Computed values

## the reaction SiH4* → SiH3* + H* on Mo(110) precovered with 5.3 Cl per nm², 1.12 nm² cell
rev-vdW-DF2 results
remark: this method missed its lab check on clean surfaces' barriers; the layer rearranges into a higher form than its reference, and a lower one may exist
activation energy of the reverse reaction from the separately adsorbed products: 0.56 eV
apparent activation barrier, referenced to the gas-phase reactant: -1.61 eV